Simulation summary

With PBEsol on HSE06 geometries, we obtain for N on As's site next to a vacancy of Ga in zinc-blende GaAs (F-43m) (charge -1, spin 1, about Cs symmetry, nucleus: As with 3 Ga at 2.44 to 2.47 Å, 3.61 Å from the atom with the most spin) an arsenic-75 quadrupolar coupling constant CQ of 26.4 MHz and a site spin magnetisation (Voronoi-cell integration) of 0.150 electrons.